With r2SCAN+rVV10, we obtain for a surface Ge atom (bonded to 3 Ge, and to Si of the adsorbate; 0.4 Å below the adsorbate-free surface's top heavy atom) beside the adsorbed product of the step SiH3(NiPr2) → SiH3* + NiPr2* on p(2×2) asymmetric-dimer reconstruction of clean Ge(100) (surface coverage 0.78 nm⁻²) (remark: the product may have lower forms) a shortest Ge-Ge bond distance of 2.46 Å, a length of the longest germanium–germanium bond of 2.51 Å and a d(Ge–Si_ads) of 2.38 Å.